Computed values

C on O's site with added H near the interface of amorphous SiO2 on amorphous InGaZnO4 (model 2), 1.7 Å into the amorphous SiO2 from interface 1 | TASK (remark: one site in one model; shallow levels aren't counted; the passivant doesn't stay bonded at the defect; a nearby site is lower; a lower state of another sort isn't counted; includes a wider rearrangement of the stack; a more oxidized form may be more stable) | stable charge state at the VBM of amorphous InGaZnO4: 5 e
O_i near the a-Al2O3/a-InGaZnO4 interface, 6.0 Å from interface 2 on the amorphous InGaZnO4 side, 2 O neighbours at q = +2, 1 Ga, 3 In and 1 Zn neighbours at q = -2 | r2SCAN meta-GGA (remark: one site in one model; shallow levels aren't counted; includes a wider rearrangement of the stack; the defect moves or rebonds away from this site) | stable charge state at the VBM of amorphous InGaZnO4: 2 e | equilibrium charge state at E_F = E_C in a-InGaZnO4: -2 e